Simulation summary

Calculations on an O atom (of a hydroxyl; neighbours In at 2.19 Å (which has 6 O), In at 2.20 Å (6 O), Zn at 2.27 Å (4 O); H at 0.981 Å; 0.98 Å from the defect) at interstitial H (charge +1; as a hydroxyl; nearest metals In at 2.6 Å, In at 2.6 Å, Zn at 2.8 Å, Ga at 3.0 Å and Ga at 3.0 Å) in InGaZnO4 in a low-density amorphous state at 5.53 g/cm³ (1 eV line broadening, absolute energy scale set by the measured peak of ZnO) with r²SCAN with half a core hole (remark: such values missed their lab check; a learned potential made the glass) yield an O K-edge absorption onset at a cross section of 0.25 Mb of 533.54 eV, a center of mass of the O K-edge XAS spectrum between 528 and 548 eV of 539.67 eV, a photon energy of the 1st of 2 absorption maxima at the oxygen K edge of 536.0 eV and an absorption peak position E_peak at the O K edge (peak 2 of 2) of 539.7 eV.
With r²SCAN with a full core hole, we obtain for an O atom (neighbours Ga at 1.85 Å (which has 4 O), Ga at 1.86 Å (4 O), In at 2.16 Å (5 O)) in amorphous indium-gallium oxide (1:5 In:Ga) (non-defective cell, melt-quench realization 2, spectrum broadened by 1 eV, photon energies calibrated using the experimental ZnO peak) (remark: such values missed their lab check; a learned potential made the glass) an O K-edge absorption onset at a cross section of 0.25 Mb of 532.61 eV, a center of mass of the O K-edge XAS spectrum between 528 and 548 eV of 538.66 eV, a photon energy of the 1st of 4 absorption maxima at the oxygen K edge of 534.4 eV, an absorption peak position E_peak at the O K edge (peak 2 of 4) of 537.9 eV, an O K-edge photoabsorption peak location (no. 3 of 4) of 540.9 eV and an O K-edge XAS peak position (4th of 4 peaks) of 546.7 eV.
With r²SCAN with half a core hole, we obtain for an O atom (neighbours Ga at 1.90 Å (which has 5 O), Ga at 2.01 Å (5 O), In at 2.10 Å (6 O), In at 2.33 Å (6 O)) in amorphous indium-gallium oxide (2:1 In:Ga) (non-defective cell, melt-quench realization 8, spectrum broadened by 1 eV, photon energies calibrated using the experimental ZnO peak) (remark: such values missed their lab check; a learned potential made the glass) an O K-edge absorption onset at a cross section of 0.25 Mb of 532.45 eV, a center of mass of the O K-edge XAS spectrum between 528 and 548 eV of 539.02 eV, a photon energy of the 1st of 3 absorption maxima at the oxygen K edge of 534.8 eV, an absorption peak position E_peak at the O K edge (peak 2 of 3) of 541.6 eV and an O K-edge photoabsorption peak location (no. 3 of 3) of 547.1 eV.
Calculations on an O atom (neighbours Zn at 1.89 Å (which has 4 O), In at 2.07 Å (5 O), In at 2.14 Å (5 O), In at 2.34 Å (4 O); 2.79 Å from the defect) at an O vacancy (charge 0; the missing O was bonded to 3 In; nearest metals In at 1.5 Å, In at 1.9 Å, In at 2.7 Å, In at 2.8 Å and Zn at 2.9 Å) in amorphous indium-zinc oxide (5:1 In:Zn) (1 eV line broadening, absolute energy scale set by the measured peak of ZnO) with r²SCAN with half a core hole (remark: such values missed their lab check; a learned potential made the glass) yield an O K-edge absorption onset at a cross section of 0.25 Mb of 531.18 eV, a center of mass of the O K-edge XAS spectrum between 528 and 548 eV of 538.70 eV, a photon energy of the 1st of 3 absorption maxima at the oxygen K edge of 534.9 eV, an absorption peak position E_peak at the O K edge (peak 2 of 3) of 538.0 eV and an O K-edge photoabsorption peak location (no. 3 of 3) of 541.6 eV.
Calculations on an O atom (neighbours Ga at 1.85 Å (which has 4 O), Ga at 1.91 Å (5 O), Ga at 1.95 Å (5 O)) in amorphous gallium-zinc oxide (5:1 Ga:Zn) (non-defective cell, melt-quench realization 5, spectrum broadened by 1 eV, photon energies calibrated using the experimental ZnO peak) with r²SCAN with half a core hole (remark: such values missed their lab check; a learned potential made the glass) yield an O K-edge absorption onset at a cross section of 0.25 Mb of 532.93 eV, a center of mass of the O K-edge XAS spectrum between 528 and 548 eV of 539.43 eV, a photon energy of the 1st of 3 absorption maxima at the oxygen K edge of 535.3 eV, an absorption peak position E_peak at the O K edge (peak 2 of 3) of 542.6 eV and an O K-edge photoabsorption peak location (no. 3 of 3) of 544.6 eV.
With r²SCAN with half a core hole, we obtain for an O atom (of a hydroxyl; neighbours Zn at 1.99 Å (which has 4 O), Zn at 2.00 Å (4 O), Zn at 2.15 Å (4 O); H at 0.987 Å; 0.99 Å from the defect) at interstitial H (charge +1; as a hydroxyl; nearest metals Zn at 2.3 Å, Zn at 2.5 Å, Zn at 2.5 Å, In at 2.6 Å and Zn at 2.7 Å) in amorphous indium-zinc oxide (1:2 In:Zn) (1 eV line broadening, absolute energy scale set by the measured peak of ZnO) (remark: such values missed their lab check; a learned potential made the glass) an O K-edge absorption onset at a cross section of 0.25 Mb of 533.67 eV, a center of mass of the O K-edge XAS spectrum between 528 and 548 eV of 540.36 eV, a photon energy of the 1st of 3 absorption maxima at the oxygen K edge of 535.9 eV, an absorption peak position E_peak at the O K edge (peak 2 of 3) of 541.3 eV and an O K-edge photoabsorption peak location (no. 3 of 3) of 545.5 eV.
With r²SCAN with a full core hole, we obtain for the mean spectrum of 8 random O atoms in amorphous oxide with a metal composition of In:Ga:Zn = 1:3:2 (non-defective cell, melt-quench realization 8, spectrum broadened by 1 eV, photon energies calibrated using the experimental ZnO peak) (remark: such values missed their lab check; a learned potential made the glass) an O K-edge absorption onset at a cross section of 0.25 Mb of 532.46 eV, a center of mass of the O K-edge XAS spectrum between 528 and 548 eV of 538.65 eV, a photon energy of the 1st of 3 absorption maxima at the oxygen K edge of 535.0 eV, an absorption peak position E_peak at the O K edge (peak 2 of 3) of 537.9 eV and an O K-edge photoabsorption peak location (no. 3 of 3) of 545.1 eV.
Calculations on an O atom (of a hydroxyl; neighbours In at 2.21 Å (which has 6 O), In at 2.30 Å (5 O), In at 2.37 Å (6 O); H at 0.970 Å; 0.97 Å from the defect) at interstitial H (charge +1; as a hydroxyl; nearest metals In at 2.6 Å, In at 2.6 Å, In at 2.9 Å, In at 3.4 Å and In at 3.5 Å) in amorphous In-Zn oxide (In:Zn = 2:1) (1 eV broadening, energy scale calibrated to ZnO's measured peak) with LAK with a full core hole on r²SCAN geometries (remark: such values missed their lab check; a learned potential made the glass) yield an O K-edge absorption onset at a cross section of 0.25 Mb of 533.19 eV, a center of mass of the O K-edge XAS spectrum between 528 and 548 eV of 539.03 eV, a photon energy of the 1st of 2 absorption maxima at the oxygen K edge of 535.1 eV and an absorption peak position E_peak at the O K edge (peak 2 of 2) of 538.7 eV.
With r²SCAN with a full core hole, we obtain for an O atom (neighbours Ga at 1.87 Å (which has 4 O), Zn at 1.91 Å (3 O), Zn at 2.07 Å (4 O), Zn at 2.10 Å (4 O); 2.84 Å from the defect) at an O vacancy (charge +2; the missing O was bonded to 4 Zn; nearest metals Zn at 1.9 Å, Zn at 2.4 Å, Zn at 2.7 Å, Zn at 2.8 Å and Ga at 3.1 Å) in amorphous Ga-Zn oxide (Ga:Zn = 1:5) (1 eV broadening, energy scale calibrated to ZnO's measured peak) (remark: such values missed their lab check; a learned potential made the glass; includes a lasting rearrangement of the glass) an O K-edge absorption onset at a cross section of 0.25 Mb of 532.03 eV, a center of mass of the O K-edge XAS spectrum between 528 and 548 eV of 538.66 eV, a photon energy of the 1st of 2 absorption maxima at the oxygen K edge of 535.3 eV and an absorption peak position E_peak at the O K edge (peak 2 of 2) of 537.2 eV.
With r²SCAN with a full core hole, we obtain for an O atom (neighbours Ga at 1.85 Å (which has 4 O), Ga at 1.96 Å (5 O), Zn at 2.01 Å (4 O), Ga at 2.18 Å (5 O)) in amorphous Ga-Zn oxide (Ga:Zn = 1:1) (defect-free, quenched sample 5, 1 eV broadening, energy scale calibrated to ZnO's measured peak) (remark: such values missed their lab check; a learned potential made the glass) an O K-edge absorption onset at a cross section of 0.25 Mb of 532.73 eV, a center of mass of the O K-edge XAS spectrum between 528 and 548 eV of 538.82 eV, a photon energy of the 1st of 3 absorption maxima at the oxygen K edge of 534.9 eV, an absorption peak position E_peak at the O K edge (peak 2 of 3) of 540.0 eV and an O K-edge photoabsorption peak location (no. 3 of 3) of 544.0 eV.
Calculations on an O atom (neighbours Zn at 1.93 Å (which has 4 O), In at 2.10 Å (5 O), In at 2.18 Å (6 O), In at 2.22 Å (6 O)) in amorphous oxide with a metal composition of In:Ga:Zn = 3:1:1 (non-defective cell, melt-quench realization 5, spectrum broadened by 1 eV, photon energies calibrated using the experimental ZnO peak) with r²SCAN with a full core hole (remark: such values missed their lab check; a learned potential made the glass) yield an O K-edge absorption onset at a cross section of 0.25 Mb of 532.06 eV, a center of mass of the O K-edge XAS spectrum between 528 and 548 eV of 538.40 eV, a photon energy of the 1st of 3 absorption maxima at the oxygen K edge of 534.0 eV, an absorption peak position E_peak at the O K edge (peak 2 of 3) of 536.6 eV and an O K-edge photoabsorption peak location (no. 3 of 3) of 538.1 eV.
With r²SCAN with half a core hole, we obtain for an O atom (neighbours In at 2.03 Å (which has 4 O), Zn at 2.07 Å (5 O), In at 2.08 Å (5 O); 2.81 Å from the defect) at an O vacancy (charge 0; the missing O was bonded to 4 In; nearest metals In at 2.0 Å, In at 2.1 Å, In at 2.5 Å, In at 2.7 Å and Ga at 3.4 Å) in amorphous oxide with a metal composition of In:Ga:Zn = 4:1:1 (1 eV line broadening, absolute energy scale set by the measured peak of ZnO) (remark: such values missed their lab check; a learned potential made the glass) an O K-edge absorption onset at a cross section of 0.25 Mb of 530.56 eV, a center of mass of the O K-edge XAS spectrum between 528 and 548 eV of 538.30 eV, a photon energy of the 1st of 3 absorption maxima at the oxygen K edge of 534.4 eV, an absorption peak position E_peak at the O K edge (peak 2 of 3) of 537.7 eV and an O K-edge photoabsorption peak location (no. 3 of 3) of 541.8 eV.